Computed values

compound  case  method  remark  Ns↑ − Ns↓ in the atom's PAW sphere [electrons]  p-orbital spin population in the atom's PAW sphere [electrons]  d-orbital spin population in the atom's PAW sphere [electrons]
amorphous InGaZnO4 quenched at 270 K/ps  In atom (neighbours O at 2.06, 2.07, 2.14, 2.14 and 2.20 Å; nearest metal Zn at 2.94 Å; 4.93 Å from the defect) at an O vacancy (charge +1; the missing O was bonded to 1 In and 3 Zn; nearest metals In at 1.8 Å, Zn at 2.2 Å, Zn at 2.4 Å, Zn at 2.5 Å and Ga at 3.5 Å)  LAK on r²SCAN geometries  a learned potential made the glass; it may ionize in a larger cell; this form is never the stable one in HSE06  0.003  0.001  0.001